Simulation summary

SrPd2SiAs (I4mm) by DFT (r2SCAN) (remark: without LO-TO splitting) => highest-frequency Γ mode without LO–TO splitting 305 cm^-1
tungsten tetrachloride oxide (WOCl4) (P-1, no. 2) by rVV10 (remark: without LO-TO splitting) => highest-frequency Γ mode without LO–TO splitting 991 cm^-1
Co4Nb3V (I4/mmm, no. 139) by hybrid DFT (HSE06) => calculated band-gap energy 0.00 eV
TaZnGaSi (I-4m2) by DFT-PBEsol => Debye temperature (elastic) 401.8 K
Sc2Nb2O7 (C2/m, no. 12) by DFT (r2SCAN) => formation energy from the elements -3.17 eV atom⁻¹
CuZn2Ge (P63/mmc), on the lattice of IrZn2Ge by DFT (LDA) => near-Fermi-level density of states (DOS, window half-width ≈ 0.2 eV) 0.300 states/eV per atom
CsRbHOBr (Cm, no. 8) by SevenNet-l3i5 (machine-learned potential) => average volume per atom 31.2 Å³ per atom
ordered Ga0.4Al0.6P0.2Sb0.8 (R3m, no. 160), under +3% shear between [0001] and [11-20] by optB86b-vdW (remark: doubtful: the gap is so narrow that the bands may be crossed or inverted) => calculated E_g (direct) 0.038 eV